{"compound": "monoclinic Pb4SeSTe2", "space_group": "#10", "method": "PBE", "shear modulus (Hill average) [GPa]": 26.94, "Young's modulus (Hill average) [GPa]": 67.22, "Poisson's ratio (Hill average)": 0.247, "longitudinal speed of sound in a polycrystal [km/s]": 3.227, "transverse speed of sound in a polycrystal [km/s]": 1.869}
{"compound": "Pd2NiSi6", "space_group": "P-3m1", "method": "PET-OMat-S (machine-learned potential)", "remark": "doubtful: it relaxed to a cell whose proportions differ from the given one's by over 8%", "shear modulus (Hill average) [GPa]": 31.48, "Young's modulus (Hill average) [GPa]": 87.17, "elastic constant C11 [GPa]": 174.5, "elastic constant C12 [GPa]": 100.0, "elastic constant C13 [GPa]": 101.9, "elastic constant C33 [GPa]": 176.8}
{"compound": "tetragonal selenium diiodide", "space_group": "#136", "method": "MACE-MPA-0+D3(BJ) (machine-learned potential)", "shear modulus (Hill average) [GPa]": 4.64, "Young's modulus (Hill average) [GPa]": 12.39, "elastic constant C11 [GPa]": 16.71, "elastic constant C12 [GPa]": 13.07, "elastic constant C13 [GPa]": 3.23, "elastic constant C33 [GPa]": 44.47}
{"compound": "Li4Mn4PAs3", "space_group": "Amm2", "method": "MACE-MPA-0 (machine-learned potential)", "shear modulus (Hill average) [GPa]": 46.69, "Young's modulus (Hill average) [GPa]": 114.2}
{"compound": "Cd2Hg2S3Se", "space_group": "P3m1", "method": "LDA", "shear modulus (Hill average) [GPa]": 13.56, "Young's modulus (Hill average) [GPa]": 38.10, "elastic constant C11 [GPa]": 87.04, "elastic constant C12 [GPa]": 60.91, "elastic constant C13 [GPa]": 51.71, "elastic constant C33 [GPa]": 96.09}
{"compound": "L12 CuPt3", "space_group": "#221", "method": "EAM (force field)", "shear modulus (Hill average) [GPa]": 75.36, "Young's modulus (Hill average) [GPa]": 206.4, "elastic constant C11 [GPa]": 330.0, "elastic constant C12 [GPa]": 229.2, "elastic constant C44 [GPa]": 98.67}
{"compound": "Ti2NbTa2Si5", "space_group": "R3m", "method": "PET-OMAD-S (machine-learned potential)", "shear modulus (Hill average) [GPa]": 45.53, "Young's modulus (Hill average) [GPa]": 123.2, "elastic constant C11 [GPa]": 205.9, "elastic constant C12 [GPa]": 89.18, "elastic constant C13 [GPa]": 128.8, "elastic constant C33 [GPa]": 156.5}
{"compound": "tetragonal ordered AlAs0.5Sb0.5", "space_group": "#123", "method": "PET-MAD-S 1.6 (machine-learned potential)", "shear modulus (Hill average) [GPa]": 34.21, "Young's modulus (Hill average) [GPa]": 88.97, "elastic constant C11 [GPa]": 118.7, "elastic constant C12 [GPa]": 67.93, "elastic constant C13 [GPa]": 36.07, "elastic constant C33 [GPa]": 150.3}
{"compound": "rhombohedral MgNi4S6", "space_group": "#148", "method": "PET-OMat-S (machine-learned potential)", "shear modulus (Hill average) [GPa]": 29.76, "Young's modulus (Hill average) [GPa]": 81.56, "elastic constant C11 [GPa]": 150.7, "elastic constant C12 [GPa]": 81.69, "elastic constant C13 [GPa]": 79.35, "elastic constant C33 [GPa]": 160.8}
{"compound": "ZrSiC2", "space_group": "P63mc", "method": "MACE-MPA-0 (machine-learned potential)", "shear modulus (Hill average) [GPa]": 34.42, "Young's modulus (Hill average) [GPa]": 95.77, "elastic constant C11 [GPa]": 202.8, "elastic constant C12 [GPa]": 119.8, "elastic constant C13 [GPa]": 113.5, "elastic constant C33 [GPa]": 221.1}
{"compound": "rhombohedral sodium tantalum oxide", "space_group": "#161", "method": "MACE-MPA-0 (machine-learned potential)", "shear modulus (Hill average) [GPa]": 72.29, "Young's modulus (Hill average) [GPa]": 182.0, "elastic constant C11 [GPa]": 245.6, "elastic constant C12 [GPa]": 65.54, "elastic constant C13 [GPa]": 76.14, "elastic constant C33 [GPa]": 207.3}
{"compound": "monoclinic CuAlW2O8", "space_group": "#15", "method": "PET-OMat-S (machine-learned potential)", "shear modulus (Hill average) [GPa]": 75.13, "Young's modulus (Hill average) [GPa]": 194.1, "Poisson's ratio (Hill average)": 0.291, "longitudinal speed of sound in a polycrystal [km/s]": 5.861, "transverse speed of sound in a polycrystal [km/s]": 3.179, "elastic Debye temperature [K]": 476.1}
{"compound": "orthorhombic Ge2Si", "space_group": "#63", "method": "GFN1-xTB (tight binding)", "shear modulus (Hill average) [GPa]": 35.82, "Young's modulus (Hill average) [GPa]": 92.48}
{"compound": "rhombohedral Cd2Hg5S7", "space_group": "#160", "method": "Stillinger-Weber (force field)", "shear modulus (Hill average) [GPa]": 28.56, "Young's modulus (Hill average) [GPa]": 74.93, "elastic constant C11 [GPa]": 107.7, "elastic constant C12 [GPa]": 46.84, "elastic constant C13 [GPa]": 43.96, "elastic constant C33 [GPa]": 112.0}
{"compound": "tetragonal Al4SbAs2P", "space_group": "#111", "method": "PET-OMat-S (machine-learned potential)", "shear modulus (Hill average) [GPa]": 36.45, "Young's modulus (Hill average) [GPa]": 91.94, "elastic constant C11 [GPa]": 96.97, "elastic constant C12 [GPa]": 46.89, "elastic constant C13 [GPa]": 47.81, "elastic constant C33 [GPa]": 98.01}
{"compound": "In2PAs", "space_group": "C2", "method": "GFN1-xTB (tight binding)", "shear modulus (Hill average) [GPa]": 18.82, "Young's modulus (Hill average) [GPa]": 51.10, "Poisson's ratio (Hill average)": 0.358, "Vickers hardness (empirical estimate) [GPa]": 2.842, "longitudinal speed of sound in a polycrystal [km/s]": 4.078, "transverse speed of sound in a polycrystal [km/s]": 1.919}
{"compound": "tetragonal Tl2LiInCl6", "space_group": "#123", "method": "PBEsol", "shear modulus (Hill average) [GPa]": 11.57, "Young's modulus (Hill average) [GPa]": 30.28, "elastic constant C11 [GPa]": 67.80, "elastic constant C12 [GPa]": 14.16, "elastic constant C13 [GPa]": 11.78}
{"compound": "rhombohedral Cd2AsI", "space_group": "#166", "method": "PET-MAD-S 1.6 (machine-learned potential)", "shear modulus (Hill average) [GPa]": 14.99, "Young's modulus (Hill average) [GPa]": 40.37, "elastic constant C11 [GPa]": 71.42, "elastic constant C12 [GPa]": 34.53, "elastic constant C13 [GPa]": 26.91, "elastic constant C33 [GPa]": 75.78}
{"compound": "monoclinic Ni3Cd4", "space_group": "#12", "method": "PET-OMat-S (machine-learned potential)", "shear modulus (Hill average) [GPa]": 22.02, "Young's modulus (Hill average) [GPa]": 60.16}
{"compound": "monoclinic SrZnSi2O6", "space_group": "#15", "method": "rigid-ion Morse (force field)", "shear modulus (Hill average) [GPa]": 56.78, "Young's modulus (Hill average) [GPa]": 145.3, "Poisson's ratio (Hill average)": 0.279, "longitudinal speed of sound in a polycrystal [km/s]": 6.546, "transverse speed of sound in a polycrystal [km/s]": 3.623, "elastic Debye temperature [K]": 529.1}
{"compound": "rhombohedral Fe2RuNi", "space_group": "#166", "method": "SevenNet-0 (machine-learned potential)", "shear modulus (Hill average) [GPa]": 42.38, "Young's modulus (Hill average) [GPa]": 117.7, "elastic constant C11 [GPa]": 273.1, "elastic constant C12 [GPa]": 144.9, "elastic constant C13 [GPa]": 80.87, "elastic constant C33 [GPa]": 445.5}
{"compound": "WZ aluminum arsenide", "method": "PBE", "shear modulus (Hill average) [GPa]": 38.57, "Young's modulus (Hill average) [GPa]": 97.16, "elastic constant C11 [GPa]": 124.2, "elastic constant C12 [GPa]": 45.18, "elastic constant C13 [GPa]": 31.55, "experimental value": "AlAs (F-43m): shear modulus = 42.4 GPa, Young's modulus = 116 GPa"}
{"compound": "Ti2TaNbN4", "space_group": "P2/m", "method": "PET-MAD-S 1.6 (machine-learned potential)", "shear modulus (Hill average) [GPa]": 127.0, "Young's modulus (Hill average) [GPa]": 328.6, "Poisson's ratio (Hill average)": 0.293, "longitudinal speed of sound in a polycrystal [km/s]": 7.045, "transverse speed of sound in a polycrystal [km/s]": 3.808, "elastic Debye temperature [K]": 585.6}
{"compound": "cubic CSiO4", "space_group": "#216", "method": "MACE-MPA-0 (machine-learned potential)", "shear modulus (Hill average) [GPa]": 70.67, "Young's modulus (Hill average) [GPa]": 187.9, "elastic constant C11 [GPa]": 237.3, "elastic constant C12 [GPa]": 156.9, "elastic constant C44 [GPa]": 103.1, "Poisson's ratio (Hill average)": 0.330}
{"compound": "half-Heusler YAuSn", "method": "rev-vdW-DF2", "shear modulus (Hill average) [GPa]": 42.16, "Young's modulus (Hill average) [GPa]": 108.2, "elastic constant C11 [GPa]": 133.5, "elastic constant C12 [GPa]": 58.29, "elastic constant C44 [GPa]": 45.48, "Poisson's ratio (Hill average)": 0.284}
{"compound": "monoclinic Cd6S3Se2Te", "space_group": "#8", "method": "Stillinger-Weber (force field)", "shear modulus (Hill average) [GPa]": 32.69, "Young's modulus (Hill average) [GPa]": 81.83}
{"compound": "hexagonal HfMn6Ga6", "space_group": "#191", "method": "PET-OMat-S (machine-learned potential)", "shear modulus (Hill average) [GPa]": 64.11, "Young's modulus (Hill average) [GPa]": 160.8, "elastic constant C11 [GPa]": 182.7, "elastic constant C12 [GPa]": 78.64, "elastic constant C13 [GPa]": 49.60, "elastic constant C33 [GPa]": 263.4}
{"compound": "WMo3", "space_group": "Pmma", "method": "EAM (force field)", "shear modulus (Hill average) [GPa]": 131.8, "Young's modulus (Hill average) [GPa]": 342.3}
{"compound": "PdNi2", "space_group": "Immm", "method": "MEAM (force field)", "shear modulus (Hill average) [GPa]": 69.74, "Young's modulus (Hill average) [GPa]": 186.2, "Poisson's ratio (Hill average)": 0.335, "longitudinal speed of sound in a polycrystal [km/s]": 5.305, "transverse speed of sound in a polycrystal [km/s]": 2.645, "elastic Debye temperature [K]": 381.4}
{"compound": "orthorhombic In3AlP3Sb", "space_group": "#38", "system": "constrained to the Ga3AlP3Sb lattice", "method": "PBE", "shear modulus (Hill average) [GPa]": 14.71, "Young's modulus (Hill average) [GPa]": 42.27, "Poisson's ratio (Hill average)": 0.437, "longitudinal speed of sound in a polycrystal [km/s]": 4.993, "transverse speed of sound in a polycrystal [km/s]": 1.670}
{"compound": "cubic Mg3Al", "space_group": "#221", "method": "PET-OMat-S (machine-learned potential)", "shear modulus (Hill average) [GPa]": 19.98, "Young's modulus (Hill average) [GPa]": 50.41, "elastic constant C11 [GPa]": 56.48, "elastic constant C12 [GPa]": 24.67, "elastic constant C44 [GPa]": 23.26, "Poisson's ratio (Hill average)": 0.262}
{"compound": "rocksalt indium(III) nitride", "space_group": "#225", "method": "PBE", "shear modulus (Hill average) [GPa]": 92.87, "Young's modulus (Hill average) [GPa]": 232.2, "elastic constant C11 [GPa]": 245.6, "elastic constant C12 [GPa]": 109.5, "elastic constant C44 [GPa]": 114.4, "Poisson's ratio (Hill average)": 0.250}